DFT results

At the PBEsol ΔSCF on r2SCAN+rVV10 geometries level, a surface Mo atom (bonded to 10 Mo, and to C of the adsorbate; level with the adsorbate-free surface's top heavy atom) beside the adsorbed product of the step Ru(dmbd)(CO)3 → Ru(dmbd)(CO)2* + CO* (dmbd = 2,3-dimethylbutadiene) on bare Mo(110) (coverage 0.89 per nm²) (remark: its lab check passed, but had no case like this; the product may have lower forms) shows a Mo 3d5/2 BE (vs. EF, one-point calibration to experiment) of 227.72 eV and a molybdenum 3d5/2 core-electron binding energy shift (ΔCEBE) from the same level in the substrate of -0.17 eV.

According to rev-vdW-DF2//r2SCAN+rVV10, RuCpEt(CO)2 adsorbed on α-cristobalite SiO2(101) with 2.4 OSiMe3 and 2.4 OH per nm² (associative (non-dissociative) adsorption at 0.61 nm⁻²) (remark: not checked against measurements; one of several forms of this termination) has a binding energy to the surface (negative if bound) of -0.48 eV.